Computed values

| Crystal | Space group | Case | Theory | Remark | Surface energy [J/m²] | measured |
|---|---|---|---|---|---|---|
| BaSrPd2P2 | No. 164 | (11-20) surface plane, film thickness 6.2 Å | GGA-PBEsol | - | 1.1 | - |
| LaIr2B2C | No. 139 | (100) surface plane, film thickness 3.8 Å | rev-vdW-DF2 | doubtful: it includes the strain energy of another functional's geometry | 2.3 | - |
| Co | No. 191 | (0001) surface plane, film thickness 8.0 Å | GGA-PBEsol | - | 2.7 | Co (phase not stated): mean surface energy = 2.282 J/m² (high temperature, printed temperature unit doubtful) |
| wurtzite CdTe | P63mc | (10-10) surface, 15.8 Å film | r2SCAN+rVV10 | doubtful: it includes the strain energy of another functional's geometry | 0.3 | - |
| ScFeSi | No. 129 | (100) surface plane, film thickness 7.8 Å | HSE | doubtful: it includes the strain energy of another functional's geometry | 1.6 | - |
| V3Rh2 | No. 139 | (110) surface plane, film thickness 8.3 Å | HSE | doubtful: it includes the strain energy of another functional's geometry | 2.6 | - |
| rutile VO2 | No. 136 | (001) surface plane, film thickness 7.0 Å | GGA-PBEsol | - | 1.4 | - |
| LaPtPdIn | P-6m2 | (11-20) surface, 4.6 Å film | r²SCAN | - | 1.0 | - |